Calculated properties

With MACE-MPA-0 (machine-learned potential), we obtain for Si6Ge5Sn (space group P3m1) a min. optical phonon freq. at Γ (imag. as negative) of 43.01 cm^-1.